DFT results

Q: What does r2SCAN+rVV10 give for Sr₂AgO₂Cl (space group R3̄m)?
A: The net moment is 0.0 μB per atom.